{"formula": "the gas-phase protolysis TaBr5 + N2H4 → Ta(NH2NH)Br4 + HBr", "xc": "PBE0-D3(BJ)//ωB97X-D3(BJ)", "remark": "the same calculation in ωB97M-V missed its lab check on activation energies", "transition-state enthalpy at 298 K (relative to the separated reactants, singlet path, step 2 of 2) [kJ/mol]": -53.1}
{"formula": "dimerized Si(100) (2×1) with a single Cl chemisorbed on every dimer atom", "case": "one impact of a neutral 35 eV Ar atom, incident along the normal, aimed at a point 0.1 Å from the highest Si atom, on a line that passes 0.75 Å from Cl 1.9 Å above the top and 0.10 Å from Si at the top, slab at 0 K, depths below the host's highest atom, negative above it", "xc": "r2SCAN molecular dynamics", "remark": "one trajectory, not a mean", "gain in potential energy (at 311 fs) [eV]": 17.09, "gain in potential energy (at 521 fs) [eV]": 12.91}
{"formula": "4H-SiC(0001), with one H on each top Si atom, after adsorbing 6.1 H per nm²", "case": "removal of one surface atom as CH4(g), surface area of 0.98 nm² per cell", "xc": "rev-vdW-DF2//r2SCAN+rVV10", "remark": "not checked against measurements; a rebuilt layer, which a real surface needn't reach; an upper bound; on the hexagonally stacked one of this polytype's two terraces", "removal energy (at the easiest site found, with any ligands taken from the surface) [eV]": 2.98}
{"formula": "N interstitial at the Σ5 (310)[001] symmetric tilt GB of CsCl-structured RuAl", "case": "3.55 at/nm² of solute", "xc": "LAK + Landauer transport", "remark": "the same calculation in r2SCAN missed its lab check on pure metals' clean boundaries", "specific resistance added to the clean boundary's [fΩ m²]": 0.95, "specific resistance [fΩ m²]": 3.51, "mean electron reflection probability [%]": 82.0, "Landauer conductance per area [×10¹⁵ S/m²]": 0.2339}
{"formula": "the Σ5 (210)[001] symmetric tilt grain boundary in fcc Cu", "case": "pulled along its normal at 0 K with the lateral lattice held, 30-site bicrystal 3.6 Å across at its narrowest with boundaries 12 Å apart, 520 eV cutoff", "xc": "PBEsol", "remark": "not checked against measurements; usually a few % past an instability", "ideal tensile strength (the highest normal stress) [GPa]": 21.4}
{"formula": "the gas-phase dissociative ionization e⁻ + MnCp2 → MnCp⁺ + Cp + 2 e⁻", "xc": "r2SCAN-D4//ωB97X-D3(BJ)", "remark": "not checked against measurements; a ground state's spin is unsure", "thermochemical threshold energy at 0 K [eV]": 9.78}
{"formula": "As2Se3", "sg": "C2/m", "case": "interstitial Mg", "xc": "HSE06", "remark": "a further charge may be stable; a lower state may be missing; this method missed its lab check", "highest stable charge [e]": 2, "lowest stable charge [e]": 0.00}
{"formula": "amorphous HfO2 with 6.7 OH per nm²", "case": "inhibitor layer of 3-hexyne (bound by hexyne + H* → C6H11*), 1.19 nm² cell", "xc": "r2SCAN+rVV10", "remark": "this method missed its lab check on layers' densities and losses; one patch of a glass that a learned potential made; this layer may not form", "saturation coverage (until sites run out or further molecules gain over 0.5 eV less than the first) [molecules per nm²]": 2.5}
{"formula": "diamond-cubic Ge", "case": "substitutional silver impurity", "xc": "DD-RSH-CAM", "remark": "an unsure finite-size correction; unreliable, as a larger cell changes the relaxation energy greatly; this method missed its lab check on levels", "mean phonon energy (electron capture at charge 0) [meV]": 23}
{"formula": "amorphous SiO2 bearing 4.1 fluorine atoms per square nanometer", "case": "reaction aniline → NHPh* + H* (by N-H scission, opening one of the surface's Si-O bonds), A = 1.45 nm² per cell", "xc": "HSE06-D3(BJ)//r2SCAN+rVV10", "remark": "r2SCAN+rVV10 missed its lab check on barriers; one patch of a glass that a learned potential made; the slab has a lower form", "activation barrier (from the adsorbed state) [eV]": 1.38, "transition-state energy (relative to the separated reactants) [eV]": 0.60}
{"formula": "AlB2-type NbB2", "case": "after r2SCAN structural relaxation", "xc": "r²SCAN", "product ρλ of resistivity and mean free path (constant mean free path, along a) [×10⁻¹⁶ Ω m²]": 6.10, "product ρλ of resistivity and mean free path (constant mean free path, along c) [×10⁻¹⁶ Ω m²]": 5.87, "product ρλ of resistivity and mean free path (constant mean free path, from the conductivity's mean over directions) [×10⁻¹⁶ Ω m²]": 6.03}
{"formula": "conversion of [MoO2(OH)2(H2O)] to [MoO2(O2)(H2O)2] in water with uptake of H2O2 and release of H2O", "case": "ligand, in any protonation state: peroxide", "xc": "r2SCAN-D4/SMD//B3LYP-D4 with 12 explicit outer waters", "remark": "not checked against measurements, and ωB97M-V/SMD's mean absolute error on binding constants is 1.8 log units", "log10 of the equilibrium constant at 25 °C": 7.5}